Calculated properties

Ti3Au2In [P4/mmm]
functional: DFT-PBEsol
density of electronic states g(E) within roughly 0.4 eV on either side of the Fermi level: 1.179 states/eV per atom
electron spin polarization in an energy window around EF: 0.43 %
largest atomic spin magnetic moment: 0.189 Bohr magnetons

In₂Ga₂S₃Se [No. 8]
functional: DFT (LDA)
mh* (harmonic average over directions): 0.314 m_0

MnSe [No. 119], copper-on-manganese substitution, 1 of 16 replaced
functional: mBEEF
remark: doubtful: it includes the strain energy of another functional's geometry
substitution energy E_sub: 1.94 eV

V3Pd2 [I4/mmm]
functional: PBEsol+DMFT
maximum long-time d-shell magnetic moment in the paramagnetic phase: 0.239 Bohr magnetons
highest instantaneous on-site magnetic moment of the d electrons: 1.927 Bohr magnetons

La3Si2C2 [I4/mmm], (100) surface, 3.8 Å film
functional: DFT-r2SCAN
surface energy per unit area: 1.04 J/m^2

Zr₂VAl₃ [No. 166], neutral vanadium-site vacancy, relative to the pure elements, supercell of 24 atoms
functional: DFT-PBEsol
formation enthalpy: 1.63 eV

SnPbGe₆Se₆Te₂ [No. 6]
functional: MACE-MPA-0 (machine-learned potential)
θD from elastic constants: 157.1 K

La₃PAs₂(001) surface [No. 71], 12.9 Å thick film
functional: DFT-HSE06
computed minimum vertical band gap: 0.572 eV

MnNi3 [P63/mmc], (0001) surface, 6.1 Å film
functional: r²SCAN+rVV10
workfunction: 4.70 eV

NbNiAl2 [P4/mmm], (110) surface, 10.1 Å film
functional: DFT-PBEsol
surface energy per unit area: 1.97 J/m^2

MgLa2 [P4/mmm], (110) surface, 10.6 Å film
functional: DFT-r2SCAN
workfunction: 3.04 eV

ScMnRuSi₂ [No. 119]
functional: HSEsol
net magnetic moment μ: 0.58 Bohr magnetons per atom

Ni₂ZnAl₂(0001) surface [No. 164], 14.6 Å thick film
functional: MS-PBEl
computed band gap Eg: 0.00 eV

TaSi₂C₃(110) surface [No. 36], 14.8 Å thick film
functional: TASK
workfunction: 3.05 eV

Zr₅NbC₅ [No. 12]
functional: DFT-PBEsol
volume: 13.5 Å³ per atom

Sc5Ir3 [P-1]
functional: DFT-r2SCAN
lattice parameter a: 5.859 Å
unit-cell parameter b: 7.438 Å
lattice constant c: 7.854 Å

Hg3Zn2Te5 [C2], (100) surface, 5.0 Å film
functional: DFT-r2SCAN
surface energy per unit area: 0.30 J/m^2

MoCu4Ni3 [Pmm2]
functional: DFT-r2SCAN
computed band gap Eg: 0.00 eV

ordered AlSb₀.₅P₀.₅ [No. 115]
functional: DFT-r2SCAN
density: 3.478 g/cm^3
nearest-neighbor distance averaged over all atoms: 2.478 Å
average distance between P and its 4 nearest neighbours: 2.431 Å
average distance between Sb and its 4 nearest neighbours: 2.618 Å

Ti₄AlSiN₂ [No. 187], neutral nitrogen-site vacancy, relative to the pure elements, supercell of 32 atoms
functional: SevenNet-l3i5 (machine-learned potential)
formation enthalpy: 3.84 eV

ordered HfS₁.₅Te₀.₅ [No. 6], atomically thin sheet, 2-layer-thick film
functional: r²SCAN+D3(BJ)
remark: doubtful
CBM depth below vacuum: 4.96 eV

Cu₂CoTi₃S₈ [No. 166], arsenic-on-sulfur substitution (next to 1 Cu and 3 Ti), 1 of 16 replaced
functional: optPBE-vdW
remark: doubtful: it includes the strain energy of another functional's geometry
substitution energy E_sub: 1.98 eV

CoRhF₆(112̄0) surface [No. 148], 12.4 Å thick film
functional: DFT-HSE06
remark: doubtful: it includes the strain energy of another functional's geometry
surface energy per unit area: 0.17 J/m^2

La₃Sb(111) surface [No. 221], 8.5 Å thick film
functional: HISS
density of electronic states g(E) within roughly 0.2 eV on either side of the Fermi level: 1.123 states/eV per atom